First-principles data

Compound & Space group & System & Theory & Remark & Result \\
\hline
Ca26ZnO27 & Fm-3m & - & r2SCAN0 & - & formation energy -3.1 eV/atom \\
triclinic AgNb$_8$Mo$_3$O$_{30}$(O$_2$) & P1, no. 1 & (01$\bar{2}$) surface & r²SCAN & may be polar & surface energy 0.4 J/m2 \\